otherwise H-covered 4H-SiC(0001), reaction NH2* → NH2(g) (desorption of a radical) at a surface Si atom, co-adsorbed H on an adjacent Si, slab supercell with 0.98 nm² surface area per side by r²SCAN+rVV10 (remark: not checked against measurements) -> desorption reaction energy 4.59 eV